DFT results

compound  symmetry  theory  theoretical smallest valence-to-conduction band separation at the same k-point [eV]
O5P2  #150  r²SCAN  5.67
BaBrHS  #186  HSE  4.95
Ag2BaGeS4  #23  HSE  1.74
F6GeNa2Sn  #160  HSE  5.54